compound	space group	method	distance from Cu to its farthest first-shell neighbor [Å]
Cu2NiSn	Amm2	GGA-PBEsol	2.918
Cu2CoSnSe4	Fmm2, No. 42	LDA	2.353